{"compound": "zinc-blende Si₀.₅Ge₀.₅", "system": "tin-for-germanium substitution paired with a germanium vacancy, an ordered alloy", "method": "HSE06", "remark": "Sn_Ge–v_Ge(-2) can rearrange into a lower defect; shallow levels aren't counted", "minimum stable charge [e]": -2}
{"compound": "VO2", "space_group": "Pca21", "system": "(100) surface, ending in O over O and V, from the bulk band edges", "method": "HSE06", "EA [eV]": 6.63}
{"compound": "monoclinic hafnia", "space_group": "P2₁/c, monoclinic", "system": "hafnium vacancy", "method": "r²SCAN with HSE06 band edges", "remark": "further charges may be stable", "number of unpaired spins in charge state +1": 1, "number of unpaired spins in charge state 0": 0.00, "number of unpaired spins in charge state -3": 1, "number of unpaired spins in charge state -4": 0.00}
{"compound": "AlN (aluminum nitride)", "system": "zirconium-for-aluminum substitution", "method": "HSE06", "transition level ε(+/0) measured from the VBM [eV]": 4.58, "donor ionization energy (+/0) [eV]": 1.02, "acceptor ionization energy (0/-) [eV]": 5.22, "transition level ε(0/-) measured down from the CBM [eV]": 0.38}
{"compound": "IrGd₂O₆ (120) surface", "space_group": "P2₁2₁2₁, orthorhombic", "system": "outermost layer half a layer of O, subsurface half a layer of O, O, IrO, O, Gd₂IrO₇ and Gd", "method": "r²SCAN", "local moment on the iridium atoms nearest the surface [μB]": 0.29, "local moment on the gadolinium atoms nearest the surface [μB]": 6.82}
{"compound": "Na₂IrO₆H₆ (001) surface", "space_group": "P-1, triclinic", "system": "outermost layer OH, subsurface Na, from the bulk band edges", "method": "HSE06", "EA [eV]": 2.17}
{"compound": "SrCu2GeSe4", "space_group": "Ama2", "system": "Co on Cu's site", "method": "DD-RSH-CAM", "remark": "further charges may be stable", "transition level ε(2+/+) measured from the VBM [eV]": 0.46, "transition level ε(2+/+) measured down from the CBM [eV]": 1.77}
{"compound": "HfTe₅ (hafnium pentatelluride)", "space_group": "Cm, monoclinic", "method": "r²SCAN+rVV10", "energy per unit area required to peel a layer from the bulk [meV/Å^2]": 18.1, "E_exf per atom [meV/atom]": 83, "vacuum level shift ΔE_vac across the layer [eV]": 0.02}
{"compound": "Y₂BaSi₂O₇F₂ (010) surface", "space_group": "P-1, triclinic", "system": "outermost layer F, subsurface O, from the bulk band edges", "method": "r²SCAN", "EA [eV]": 0.70}
{"compound": "CaGeO3", "space_group": "I41/a", "system": "Sb on Ge's site, site 8d at 0 0 0.5", "method": "DD-RSH-CAM", "transition level ε(+/-) measured from the VBM [eV]": 5.46, "transition level ε(+/-) measured down from the CBM [eV]": 0.94}
{"compound": "ordered TiGe₀.₁₂₅Si₀.₈₇₅ (001) surface", "space_group": "P-1, triclinic", "system": "outermost layer Ti₄GeSi₃, subsurface Ti₄Si₄", "method": "r²SCAN", "direction-averaged surface stress (tensile positive) [N/m]": 1.4}
{"compound": "MgCu₂SiS₄ (103) surface", "space_group": "I-42m, tetragonal", "system": "outermost layer Cu, subsurface S, from the bulk band edges", "method": "r²SCAN", "VBM depth below vacuum [eV]": 5.30}
{"compound": "Sb4(P2Se6)3", "space_group": "P21/c", "system": "P vacancy, site 4e at 0.25 0.65 0.69", "method": "r²SCAN+rVV10 with HSE06 band edges", "free-to-bound emission linewidth at 300 K (electron capture in charge state 0) [eV]": 0.42}
{"compound": "pyrite copper ditelluride (210) surface", "system": "outermost layer half a layer of Cu, subsurface 2 Te", "method": "r²SCAN", "workfunction [eV]": 5.14}
{"compound": "Cu₃CsS₂ (0001) surface", "space_group": "P-3m1, trigonal", "system": "outermost layer half a layer of Cs, subsurface S, from the bulk band edges", "method": "HSE06", "EA [eV]": 0.81}
{"compound": "Al₁₂Rh₄Ca₃ (10-11) surface", "space_group": "P6₃/mmc, hexagonal", "system": "outermost layer Al, subsurface 2 Ca", "method": "r²SCAN", "workfunction [eV]": 3.24}